CsCrSe2 (space group R-3m, #166), Cl(Se), substituted fraction x = 1/14; PBEsol+DMFT; largest lasting magnetic moment of any d shell in the paramagnetic regime: 3.625 Bohr magnetons; largest instantaneous d-shell moment m_inst: 3.778 Bohr magnetons